DFT results

Ca adatom on free-standing monovacancy graphene (one C atom missing), where it lands; r2SCAN+rVV10; Bader charge of Ca: 1.44 e; Hirshfeld moment of Ca: 0.00 μB; net spin moment: 0 μB; shortest Ca-C distance: 2.27 Å
interstitial Ca in a-C:H (36 at.% H), charge +1, mean over cells; DFT-r2SCAN (remark: the glass is a bond-switching model); Bader charge of Ca (at the transition state of migration): 1.30 e; net spin moment (at the transition state of migration): 1 μB; distance from Ca to its nearest atom (at the transition state of migration): 2.10 Å; strain energy of the glass (at the transition state of migration): -0.24 eV
CaF2 (space group Fm-3m), vacancy of Ca next to a vacancy of F, charge -1, atom: Ca with 7 F at 2.22 to 2.35 Å, 2.5 Å from the defect; DFT-r2SCAN; Bader charge of Ca (ground state): 1.67 e; change in the Bader charge of Ca (from the perfect crystal): -0.02 e
single Ca atom on free-standing ML 1H-NbS2 with one empty S column, where it lands; rev-vdW-DF2; Bader charge of Ca: 1.42 e; Hirshfeld moment of Ca: 0.00 μB; net spin moment: 0 μB; shortest Ca-S distance: 2.69 Å; shortest Ca-Nb distance: 3.22 Å
Ca_i in amorphous Ta2O5, charge +2, mean over cells; DFT-r2SCAN (remark: a learned potential made the glass); Bader charge of Ca (at the start of migration): 1.66 e; net spin moment (at the start of migration): 0 μB; distance from Ca to its nearest atom (at the start of migration): 2.30 Å; strain energy of the glass (at the start of migration): 1.52 eV
InP (indium phosphide) (space group F-43m), Ca_In at the (111) intrinsic stacking fault, charge -1; r2SCAN (VASP); Bader charge of Ca (on the site nearest the fault plane): 1.4 e; shortest Ca-P distance (on the site nearest the fault plane): 2.734 Å; displacement of Ca off its site (on the site nearest the fault plane): 0.04 Å; Bader charge of Ca (far from the fault): 1.4 e; shortest Ca-P distance (far from the fault): 2.730 Å; displacement of Ca off its site (far from the fault): 0.02 Å
isolated Ca atom on free-standing monolayer 1H-MoS2 containing a tilt grain boundary of misorientation angle 21.8° made of 5- and 7-membered rings with S-S homoelemental bonds, where it lands; r2SCAN+rVV10; Bader charge of Ca: 1.52 e; shortest Ca-S distance: 2.63 Å